First-principles data

Co₄InS₈ [F-43m, #216] by r2SCAN+rVV10 => mean density of states in a window of roughly ±0.4 eV centred on E_F 0.648 states/eV per atom